First-principles data

HfSi2 in Fddd, #70, spin-orbit: if heavy by the Boltzmann equation for a metal (r2SCAN, scaled by Ziman's formula, with PBEsol's spin-orbit correction) → Ziman resistivity ρe-ph at T = 77 K (r²SCAN plus SOC correction, if any) 1.25 μΩ cm
Sr2ZrPt7Ge3 in I-4m2, #119 by the Boltzmann equation for a metal (r2SCAN, scaled by Ziman's formula, with PBEsol's spin-orbit correction) → Ziman resistivity ρe-ph at T = 77 K (r²SCAN plus SOC correction, if any) 10.58 μΩ cm